[r2SCAN and HSE06] cubic Bi13O20 (space group I23, cubic): static dielectric constant = 59.3